a-InGaZnO4 model prepared by cooling at 270 K/ps, O atom (bonded to 1 In and 2 Ga; 3.81 Å from the defect) at interstitial H (charge -1; as a hydroxyl; nearest metals Ga at 2.3 Å, Ga at 2.8 Å, In at 3.3 Å, In at 3.3 Å and In at 3.6 Å)
functional: HSE06 on r²SCAN geometries
remark: such values missed their lab check; a learned potential made the glass; metals trap two of the electrons, and in HSE06 such forms are almost never as stable as charge +1
oxygen-17 quadrupolar coupling C_Q: 5.55 MHz